Computed values

CoSi4 in P-3m1 was studied in r2SCAN, where its density equals 3.80 g/cm³, its energy above competing phases equals 99 meV/atom, its cohesive energy equals 4.82 eV/atom and its states at Fermi level equals 0.30 per eV per atom.